Computed values

PBE0@PBE predicts that 2H-WSe2 has a calculated lowest direct band-gap energy E_dir of 2.848 eV. When WSe2 (P63/mmc) is measured, the smallest direct gap is 1.73 eV (2H).
RPBE gives K2PtSeS [Pmmm] (-1.6% biaxial strain in the (001) plane) a calculated lowest direct band-gap energy E_dir of 1.715 eV.
HSE06@PBE gives Zn4SbB3O10 [No. 8] a calculated lowest direct band-gap energy E_dir of 4.267 eV.
HSE06@PBE gives BaSnTe2 [No. 166] a calculated lowest direct band-gap energy E_dir of 1.735 eV.
r²SCAN predicts that ordered Ga0.5Al0.5As0.5Sb0.5 [No. 160] has a calculated lowest direct band-gap energy E_dir of 0.836 eV.
GGA-PBEsol gives CuAlTi2O6 [R3] (-0.75% biaxial strain in the (0001) plane) a calculated lowest direct band-gap energy E_dir of 1.066 eV.
HSE06@PBE gives zinc-blende ZnS (-1% equibiaxial strain in (001)) a calculated lowest direct band-gap energy E_dir of 3.413 eV. As measured, unstrained ZnS (zincblende, F-43m) has a band gap of 3.68 eV (300 K).
GW (G0W0 from LDA) predicts that ScBN2 [No. 156] has a calculated lowest direct band-gap energy E_dir of 3.110 eV.
HSE06@PBE predicts that anti-PbCl2-type Cs2S has a calculated lowest direct band-gap energy E_dir of 3.349 eV.
GW (G0W0 from PBEsol) predicts that CaBe2As2 [No. 164] (uniaxial [0001] strain of +1%) has a calculated lowest direct band-gap energy E_dir of 2.214 eV.
LDA predicts that alpha-quartz BeF2 [P3121] (+1.5% biaxial strain in the (0001) plane) has a calculated lowest direct band-gap energy E_dir of 8.238 eV.
HSE gives PtNF [No. 156] (at 2 gigapascals) a calculated lowest direct band-gap energy E_dir of 2.522 eV.